Simulation summary

TiTaO4 (space group I41/a, #88) | r2SCAN+U | atomic volume: 11 Å3/atom
BaPdSn (space group P21/c) | r2SCAN | atomic volume: 29 Å3/atom
YIF8 (space group P21, #4) | r2SCAN+rVV10 | atomic volume: 16 Å3/atom
Ta3Te (space group Cmcm, #63) | r2SCAN | atomic volume: 25 Å3/atom
Zr2Zn2In (space group P4/mbm), no spin | r2SCAN | atomic volume: 19 Å3/atom
CoAuS2 (space group R-3m, #166) | r2SCAN | atomic volume: 17 Å3/atom
Cr4MnAl2 (space group I4/mmm, #139) | r2SCAN | atomic volume: 13 Å3/atom
Mg2CrO4 (space group Fd-3m, #227) | r2SCAN | atomic volume: 10 Å3/atom
Zr6Si (space group Cmme, #67) | r2SCAN | atomic volume: 22 Å3/atom
LuZn3WN5 (space group P21) | r2SCAN | atomic volume: 13 Å3/atom
Y5C2As4 (space group C2/m, #12) | r2SCAN+rVV10 | atomic volume: 22 Å3/atom
Ca3WInAs5 (space group P63/m, #176) | r2SCAN | atomic volume: 26 Å3/atom